Q: What does PBEsol on rescaled r2SCAN geometries give for a self-supporting film (orientation (111), thickness 0.87 nm) of orthorhombic titanium disilicide in Fddd (a < b < c setting, 14 atomic layers, Si-terminated on both faces with the cut 0.28 Å above the next Si layer, ordered F adlayer of 4.4 atoms/nm² on the top face) (remark: this method missed its lab check on elements' work functions)?
A: The average work function of the top and bottom surfaces is 5.09 eV.

Q: What does rev-vdW-DF2 give for a CH adlayer on Al-terminated tetragonal D0₂₃ ZrAl$_3$(110) (lateral cell area: 1.47 nm²) (remark: lies above a mixture of thinner and denser layers in rev-vdW-DF2)?
A: The WF at 2.0 per nm² is 4.32 eV and the mean net charge per adsorbate from Bader analysis, coverage 2.0 per nm² is -1.87 e.

Task: estimate the RPBE on rescaled r2SCAN geometries result for a self-supporting film (orientation (100), thickness 1.06 nm) of cubic titanium(III) nitride in Fm$\bar{3}$m (5 atomic planes, ordered array of 5.6 Cl adatoms per nm² on the upper surface) (remark: this method missed its lab check on elements' work functions).
Answer: average work function of the top and bottom surfaces 4.17 eV

Q: What does RPBE on rescaled r2SCAN geometries give for a self-supporting film (orientation (111), thickness 3.11 nm) of cubic iridium in Fm$\bar{3}$m (14 atomic planes, ordered array of 7.8 F adatoms per nm² on the upper surface) (remark: this method missed its lab check on elements' work functions)?
A: The average work function of the top and bottom surfaces is 6.30 eV.

Q: What does rev-vdW-DF2 give for θ-phase CuAl$_2$(101) slab with Al/Cu-terminated face carrying an adlayer of Cl atoms (lateral cell area: 1.41 nm²)?
A: The WF at 5.7 per nm² is 5.13 eV and the mean net charge per adsorbate from Bader analysis, coverage 5.7 per nm² is -0.76 e.

Task: estimate the RPBE on rescaled r2SCAN geometries result for a self-supporting film (orientation (10$\bar{1}$0), thickness 3.05 nm) of hexagonal tantalum(III) nitride in P$\bar{6}$m2 (Ta-terminated upper face, dissimilar lower face, 24 atomic layers) (remark: this method missed its lab check on elements' work functions).
Answer: average work function of the top and bottom surfaces 5.23 eV

Task: estimate the rev-vdW-DF2 result for an adlayer of atomic P on Al-terminated Ni2Al3(10-11) (1.21 nm² cell).
Answer: WF at 0.8 per nm² 4.08 eV, mean net charge per adsorbate from Bader analysis, coverage 0.8 per nm² -2.04 e, WF at 2.5 per nm² 4.51 eV, mean net charge per adsorbate from Bader analysis, coverage 2.5 per nm² -2.02 e, WF at 4.1 per nm² 4.90 eV and mean net charge per adsorbate from Bader analysis, coverage 4.1 per nm² -1.99 e

Task: estimate the r2SCAN+rVV10 result for initially bare ZrN(100), after adsorbing 14.3 H per nm² (0.84 nm² cell) (remark: a rebuilt layer, which a real surface needn't reach).
Answer: electronic work function 3.76 eV and work function change upon surface modification 1.48 eV